Computed values

Sn$_2$PbSrO$_6$ in R3 by GGA-PBEsol (remark: doubtful: the cell and its end members may not have kept one structure) → PbSnO$_3$–SrSnO$_3$ mixing energy (R$\bar{3}$ endmembers as reference) 5.299 meV per atom